DFT results

With r2SCAN meta-GGA, we obtain for BiNa3O8V2 [P21/c, monoclinic] a shortest V–O bond length of 1.66 angstrom, a shortest Na–O bond length of 2.30 angstrom and a shortest Bi–O bond length of 2.33 angstrom.

With r2SCAN+U, we obtain for AgCd2CoF8 [Cmmm, orthorhombic] a shortest Co–F bond length of 1.98 angstrom, a shortest Ag–F bond length of 2.13 angstrom and a shortest Cd–F bond length of 2.21 angstrom.

With r2SCAN meta-GGA, we obtain for Ni10YZr [Pmmm, orthorhombic] a Ni–Ni nearest-neighbor distance of 2.35 angstrom, a shortest Zr–Ni bond length of 2.69 angstrom and a shortest Y–Ni bond length of 2.79 angstrom.

Calculations on Ti6Ni5Ir [C2/m] with r2SCAN meta-GGA yield a shortest Ti–Ni bond length of 2.48 angstrom and a shortest Ti–Ir bond length of 2.65 angstrom.

With r2SCAN+U, we obtain for BFe2O4 [Pmc21, orthorhombic] a shortest B–O bond length of 1.36 angstrom and a shortest Fe–O bond length of 1.90 angstrom.

Calculations on SiSr2Zn7 [P-4m2, tetragonal] with r2SCAN meta-GGA yield a shortest Zn–Si bond length of 2.55 angstrom, a Zn–Zn nearest-neighbor distance of 2.55 angstrom and a shortest Sr–Zn bond length of 3.28 angstrom.

With r2SCAN+rVV10, we obtain for AlCl3H2 [Cmcm, orthorhombic] a H–H nearest-neighbor distance of 0.75 angstrom and a shortest Al–Cl bond length of 2.10 angstrom.

With r2SCAN meta-GGA, we obtain for AgOPrSe [P4/nmm, tetragonal] a shortest Pr–O bond length of 2.37 angstrom and a shortest Ag–Se bond length of 2.78 angstrom.

Calculations on LaNRu2Si2 [I4/mmm, tetragonal] with r2SCAN meta-GGA yield a shortest Si–N bond length of 1.74 angstrom, a shortest Ru–Si bond length of 2.34 angstrom and a shortest La–N bond length of 2.90 angstrom.

With r2SCAN meta-GGA, we obtain for MgScZr6 [Amm2, orthorhombic] a Zr–Zr nearest-neighbor distance of 3.14 angstrom and a shortest Sc–Mg bond length of 3.16 angstrom.

With r2SCAN meta-GGA, we obtain for AgPd4 [R-3m, rhombohedral] a Pd–Pd nearest-neighbor distance of 2.76 angstrom and an Ag–Ag nearest-neighbor distance of 2.78 angstrom.

Calculations on C13H4F5N [P-1, triclinic] with r2SCAN+rVV10 yield a shortest C–H bond length of 1.08 angstrom, a shortest C–F bond length of 1.33 angstrom, a shortest C–N bond length of 1.33 angstrom and a C–C nearest-neighbor distance of 1.36 angstrom.

Calculations on Pu2Rb2Se6Zr [C2/m, monoclinic] with r2SCAN+rVV10 yield a shortest Zr–Se bond length of 2.72 angstrom, a shortest Pu–Se bond length of 2.91 angstrom and a shortest Rb–Se bond length of 3.40 angstrom.

Calculations on Mg4Pd5Sn6 [R3m] with r2SCAN meta-GGA yield a shortest Mg–Pd bond length of 2.68 angstrom and a shortest Pd–Sn bond length of 2.69 angstrom.

Calculations on Ga2Pt2Sc [P21/m, monoclinic] with r2SCAN meta-GGA yield a shortest Pt–Ga bond length of 2.46 angstrom and a shortest Sc–Pt bond length of 2.82 angstrom.

Calculations on CuNi2Pt2 [Immm, orthorhombic] with r2SCAN meta-GGA yield a Ni–Ni nearest-neighbor distance of 2.54 angstrom, a shortest Ni–Pt bond length of 2.54 angstrom and a shortest Pt–Cu bond length of 2.63 angstrom.

Calculations on AcMoN3 [C2/c, monoclinic] with r2SCAN meta-GGA yield a shortest Mo–N bond length of 1.77 angstrom and a shortest Ac–N bond length of 2.52 angstrom.

Calculations on AgNa2NbS4 [I-42m, tetragonal] with r2SCAN meta-GGA yield a shortest Nb–S bond length of 2.30 angstrom, a shortest Ag–S bond length of 2.63 angstrom and a shortest Na–S bond length of 3.01 angstrom.

Calculations on AlIr5Ta4 [Pmmm, orthorhombic] with r2SCAN meta-GGA yield a shortest Ir–Al bond length of 2.73 angstrom and a shortest Ta–Ir bond length of 2.77 angstrom.

Calculations on CuInS2 [R3m, rhombohedral] with r2SCAN meta-GGA yield a shortest Cu–S bond length of 2.30 angstrom and a shortest In–S bond length of 2.40 angstrom.

With r2SCAN meta-GGA, we obtain for BaCuZn4 [C2/m] a shortest Cu–Zn bond length of 2.43 angstrom, a Zn–Zn nearest-neighbor distance of 2.48 angstrom and a shortest Ba–Zn bond length of 3.29 angstrom.

Calculations on AgS8V4 [F-43m, cubic] with r2SCAN meta-GGA yield a shortest V–S bond length of 2.34 angstrom and a shortest Ag–S bond length of 2.40 angstrom.

Calculations on AlFeRh2 [P4/mmm, tetragonal] with r2SCAN meta-GGA yield a shortest Rh–Al bond length of 2.58 angstrom and a shortest Rh–Fe bond length of 2.58 angstrom.

With r2SCAN meta-GGA, we obtain for CaMg2Pt2 [P4/mbm, tetragonal] a shortest Mg–Pt bond length of 2.70 angstrom and a Ca–Ca nearest-neighbor distance of 2.96 angstrom.

With r2SCAN meta-GGA, we obtain for Ca3Ge2Sr [Pmc21, orthorhombic] a shortest Ca–Ge bond length of 2.98 angstrom and a shortest Sr–Ge bond length of 3.23 angstrom.

With r2SCAN meta-GGA, we obtain for Sr3Hf2TiO9 [P-3m1] a shortest Ti–O bond length of 1.96 angstrom, a shortest Hf–O bond length of 2.05 angstrom and a shortest Sr–O bond length of 2.83 angstrom.

With r2SCAN meta-GGA, we obtain for PtRu5Sc6 [Cmmm, orthorhombic] a shortest Sc–Ru bond length of 2.74 angstrom and a shortest Sc–Pt bond length of 2.80 angstrom.

Calculations on CuNpO8Te2 [P-1, triclinic] with r2SCAN+rVV10 yield a shortest Te–O bond length of 1.88 angstrom, a shortest Np–O bond length of 1.89 angstrom and a shortest Cu–O bond length of 1.92 angstrom.

With r2SCAN+rVV10, we obtain for Hf2Te3 [C2/m, monoclinic] a shortest Hf–Te bond length of 2.84 angstrom.

Calculations on CoNiRh2 [I-4m2, tetragonal] with r2SCAN meta-GGA yield a shortest Co–Rh bond length of 2.59 angstrom and a shortest Ni–Rh bond length of 2.59 angstrom.

With r2SCAN meta-GGA, we obtain for AuNb5Ta4 [P4/mmm, tetragonal] a shortest Ta–Nb bond length of 2.82 angstrom and a shortest Nb–Au bond length of 2.88 angstrom.

With r2SCAN+rVV10, we obtain for HoYSe2Br2 [Pmm2] a shortest Ho–Br bond length of 2.79 angstrom, a shortest Y–Br bond length of 2.80 angstrom, a shortest Ho–Se bond length of 2.82 angstrom and a shortest Y–Se bond length of 2.82 angstrom.